When an N atom (bonded to 6 Ti at 2.08 to 2.11 Å; 3.0 Å from the defect's centre; 2.1 Å into the electrode from the electrode's other outer plane) at O on N's site (4.2 Å into the electrode from the electrode's outer plane) in a stack of TiN(001)/a-HfO2/TiN(001) stack is calculated with PBEsol ΔSCF on r²SCAN geometries (remark: atoms' shifts narrowly missed their lab check; one small model of the interface; the stack has a lower, rebuilt form), the core-level N 1s binding-energy shift (relative to the same atom without the defect) is 0.07 eV, the initial-state part of the N 1s shift (relative to the same atom without the defect) is 0.06 eV and the final-state (screening) part of the N 1s shift (relative to the same atom without the defect) is 0.01 eV.

When an N atom (bonded to 2 C and Hf, and to Ta of the surface; N-C 1.47 Å, N-Hf 2.12 Å, N-surface Ta 2.35 Å) of intact adsorbed Hf(NMe2)4 on TaN(100) (cubic, clean, distorted) (coverage 0.65 per nm²) is calculated with RPBE ΔSCF on r²SCAN+rVV10 geometries (remark: not checked against measurements; the thin slab distorts; the surface is metastable, as it has a lower form; the slab is probably too thin, so it may be 0.4 eV off; the hole is probably overscreened in this small cell), the core-level N 1s binding-energy shift (relative to N bonded to 2 C and Hf in gaseous Hf(NMe2)4, after adding the adsorbate-free surface's work function) is 0.15 eV.

When an N atom (in C5H16NSi, which has no bond to the surface; bonded to H, 2 C and Si) of reacted SiMe3(NMe2) (turned into C5H16NSi (with H from the slab, with no bond to the surface)) on GaAs(100)-(2×2), ending in As dimers with one H each (coverage 0.78 per nm²) is calculated with r²SCAN ΔSCF on r²SCAN+rVV10 geometries (remark: not checked against measurements; other products may be lower), the core-level N 1s binding-energy shift (relative to N bonded to 2 C and Si in gaseous SiMe3(NMe2)) is 2.37 eV, the initial-state part of the N 1s shift (relative to N bonded to 2 C and Si in gaseous SiMe3(NMe2)) is 4.08 eV and the final-state (screening) part of the N 1s shift (relative to N bonded to 2 C and Si in gaseous SiMe3(NMe2)) is -1.71 eV.

When an N atom (in C2H6N; bonded to 2 C, and to Ti of the surface) of the adsorbed product of the step W(NtBu)2(NMe2)2 → W(NtBu)2(NMe2)* + NMe2* on bare TiN (100) substrate (coverage 0.86 per nm²) is calculated with RPBE ΔSCF on r²SCAN+rVV10 geometries (remark: not checked against measurements; the product may have lower forms), the core-level N 1s binding-energy shift (relative to N bonded to 2 C and W in gaseous W(NtBu)2(NMe2)2, after adding the adsorbate-free surface's work function) is -2.80 eV.

We ran HSE06 ΔSCF on r²SCAN+rVV10 geometries on an N atom (in C12H29N3Ta; bonded to C and Ta; accepting an H bond from O) of the adsorbed product of the step O-H* + Ta(NtBu)(NEt2)3 → O-Ta(NtBu)(NEt2)2* + HNEt2 on hydroxylated h-La2O3(0001) with 10.0 OH nm⁻² (coverage 0.83 per nm²) (remark: not checked against measurements; one of several forms of this termination; the surface is metastable, as it has a lower form; the product may have lower forms; a little less sure, as it converged slowly) and found that its core-level N 1s binding-energy shift (relative to N bonded to C and Ta in gaseous Ta(NtBu)(NEt2)3) is -1.88 eV.

We ran RPBE ΔSCF on r²SCAN+rVV10 geometries on an N atom (bonded to 2 C and Zr, and to W of the surface; one of 3 alike) of intact adsorbed Zr(NMe2)4 on bare W(110) (coverage 0.88 per nm²) (remark: not checked against measurements; at best metastable, as a reacted form is lower) and found that its core-level N 1s binding-energy shift (relative to N bonded to 2 C and Zr in gaseous Zr(NMe2)4, after adding the adsorbate-free surface's work function) is 0.55 eV.

We ran PBEsol ΔSCF on r²SCAN geometries on the Al_Ga–In_Ga pair in wurtzite GaN (P63mc) (charge 0, atom: N with 1 Al at 1.87 Å, 2 Ga at 1.93 to 1.94 Å and 1 In at 2.11 Å, 1.9 Å from the defect) (remark: such values missed their lab check) and found that its core-level N 1s binding-energy shift (relative to the perfect crystal) is -0.26 eV.

We ran HSE06 ΔSCF on r²SCAN geometries on the N_Se–Re_W pair in 2H-WSe2 (2H polytype, at the measured lattice, charge 0, atom: N with 2 W at 2.02 Å and 1 Re at 2.03 Å, part of the defect) (remark: such values missed their lab check) and found that its core-level N 1s binding-energy shift (relative to N on Se's site at charge -1) is 0.59 eV.

We ran HSE06 ΔSCF on r²SCAN+rVV10 geometries on an N atom (in C5H8N2; bonded to 3 C; one of 2 alike) of reacted 1,3-dimethylimidazol-2-ylidene (turned into C5H8N2O (with O from the slab, with no bond to the surface)) on bare Cu2O(111) (coverage 0.81 per nm²) (remark: not checked against measurements; another termination may be more stable; the surface is metastable, as it has a lower form; includes a rearrangement of the slab; other products may be lower; less sure, as electrons probably drifted into a level that the hole pulls down) and found that its core-level N 1s binding-energy shift (relative to N bonded to 3 C in gaseous IMe) is 0.58 eV.

When B on N's site next to C on N's site in h-BN (P63/mmc) (at the measured lattice, charge +1, atom: N with 3 B at 1.45 to 1.49 Å, 2.8 Å from the defect) is calculated with PBEsol ΔSCF on r²SCAN geometries (remark: such values missed their lab check), the core-level N 1s binding-energy shift (relative to the perfect crystal) is 1.18 eV.

We ran PBEsol ΔSCF on r²SCAN+rVV10 geometries on an N atom (bonded to 2 C and Ta, and to Ru of the surface; one of 2 alike) of intact adsorbed Ta(NtBu)(NEt2)3 on clean Ru(0001) surface (coverage 0.63 per nm²) (remark: not checked against measurements) and found that its core-level N 1s binding-energy shift (relative to N bonded to 2 C and Ta in gaseous Ta(NtBu)(NEt2)3, after adding the adsorbate-free surface's work function) is 0.42 eV.

When an N atom (in C4H12NO3Si; bonded to 2 C and Si) of the adsorbed product of the step O-SiH2(NEt2)* + O3 → O-SiH2(NEtCHMe-OOOH)* (earlier: SiH2(NEt2)2 binds at O-H and loses NEt2 as HNEt2) on α-cristobalite SiO2(101) with 4.9 single silanols per nm² (coverage 0.61 per nm²) is calculated with PBEsol ΔSCF on r²SCAN+rVV10 geometries (remark: not checked against measurements; the product may have lower forms), the core-level N 1s binding-energy shift (relative to N bonded to 2 C and Si in gaseous SiH2(NEt2)2) is 0.84 eV.

We ran RPBE ΔSCF on r²SCAN+rVV10 geometries on an N atom (bonded to 2 C and Ta, and to Ti of the surface; one of 2 alike) of intact adsorbed Ta(NtBu)(NEt2)3 on bare C54-TiSi2(001) (coverage 0.64 per nm²) (remark: not checked against measurements; the thin slab distorts; the surface is metastable, as it has a lower form; partly dissociated, with a bond stretched by over 18%; at best metastable, as a reacted form is lower; a bond of the surface opens) and found that its core-level N 1s binding-energy shift (relative to N bonded to 2 C and Ta in gaseous Ta(NtBu)(NEt2)3, after adding the adsorbate-free surface's work function) is -0.94 eV.

We ran PBEsol ΔSCF on r²SCAN+rVV10 geometries on an N atom (in FN; bonded to F, and to Pt of the surface) of reacted NF3 (split into FN (on Pt) and 2 × F (on Pt)) on bare Pt(111) (coverage 0.94 per nm²) (remark: not checked against measurements; other products may be lower) and found that its core-level N 1s binding-energy shift (relative to N bonded to 3 F in gaseous NF3, after adding the adsorbate-free surface's work function) is -9.80 eV.

We ran PBEsol ΔSCF on r²SCAN+rVV10 geometries on an N atom (in C9H24HfN3; bonded to 2 C and Hf, and to Mo of the surface) of reacted Hf(NEtMe)4 (split into C9H24HfN3 (on Mo and O) and C3H8N (on Mo)) on Mo(110), with half a layer of O in threefold hollows (2×1) (coverage 0.55 per nm²) (remark: not checked against measurements; other products may be lower) and found that its core-level N 1s binding-energy shift (relative to N bonded to 2 C and Hf in gaseous Hf(NEtMe)4, after adding the adsorbate-free surface's work function) is 0.48 eV.

We ran r²SCAN ΔSCF on r²SCAN+rVV10 geometries on an N atom (in C7H14HfN3; bonded to 2 C and Hf; accepting an H bond from N) of the adsorbed product of the step N-Hf(C5H5)(NMe2)2* + N2H4 → N-Hf(C5H5)(NMe2)(NHNH2)* + HNMe2 (earlier: HfCp(NMe2)3 binds at N-H and loses NMe2 as HNMe2) on Si3N4(0001) (β phase, NH2: 6.0 nm⁻², NH: 6.0 nm⁻²) (coverage 0.67 per nm²) (remark: not checked against measurements; the product may have lower forms) and found that its core-level N 1s binding-energy shift (relative to N bonded to 2 C and Hf in gaseous HfCp(NMe2)3, a mean over 3 such atoms) is -1.23 eV, its initial-state part of the N 1s shift (relative to N bonded to 2 C and Hf in gaseous HfCp(NMe2)3, a mean over 3 such atoms) is -0.43 eV and its final-state (screening) part of the N 1s shift (relative to N bonded to 2 C and Hf in gaseous HfCp(NMe2)3, a mean over 3 such atoms) is -0.80 eV.

We ran all-electron r²SCAN ΔSCF on r²SCAN+rVV10 geometries on an N atom (bonded to 2 H and C) of gaseous ethylamine (EtNH2) (isolated molecule) and found that its core-level N 1s binding-energy shift (relative to N bonded to 3 H in gaseous NH3) is -0.65 eV.

We ran HSE06 ΔSCF on r²SCAN+rVV10 geometries on an N atom (bonded to 2 C and Ta, and to Ga of the surface) of intact adsorbed Ta(NMe2)5 on a-InGaZnO4 functionalized with OH at 6.9 groups/nm² (coverage 0.86 per nm²) (remark: not checked against measurements; one small patch, and a learned potential made the glass; the surface is metastable, as it has a lower form; at best metastable, as a reacted form is lower) and found that its core-level N 1s binding-energy shift (relative to N bonded to 2 C and Ta in gaseous Ta(NMe2)5, a mean over 5 such atoms) is 0.13 eV.

When an N atom (bonded to 1 Al at 1.90 Å and 4 Ti at 1.97 to 2.37 Å; bonded to the added Al; in the electrode's outer plane) at Al on Ti's site (1.0 Å outside the electrode's outer plane) in a stack of m-ZrO2(010) with TiN(001) top and bottom electrodes and 5.5 additional O atoms per nm² is calculated with r²SCAN ΔSCF (remark: atoms' shifts narrowly missed their lab check; one small model of the interface; atoms move off their sites), the core-level N 1s binding-energy shift (relative to the same atom without the defect) is -0.14 eV.